DFT results

[DFT (PBEsol)] orthorhombic NbPtZn in Cmcm: near-Fermi-level density of states (DOS, window half-width ≈ 0.2 eV) = 0.594 states/eV per atom, Voigt–Reuss–Hill shear modulus = 44.65 GPa, E_VRH = 124.6 GPa, orientationally averaged unscreened plasma frequency = 4.045 eV, (ρλ)_avg over directions = 13.37 10⁻¹⁶ Ω m², Voigt-Reuss-Hill Poisson ratio ν_VRH = 0.396